Calculated properties

ErThAu2 (space group Pmma), 1 + 1 superlattice by PET-OMat-S (machine-learned potential) -> enthalpy of formation -0.77 eV atom⁻¹
GdYO₃ (space group P3m1) by SevenNet-l3i5 (machine-learned potential) -> enthalpy of formation -3.46 eV atom⁻¹
WS2, sheet by PBE+D3(BJ) -> enthalpy of formation -0.85 eV atom⁻¹
FeW (space group P4/nmm), 2 + 2 superlattice by GGA-PBEsol (remark: not the ground state) -> enthalpy of formation 0.12 eV atom⁻¹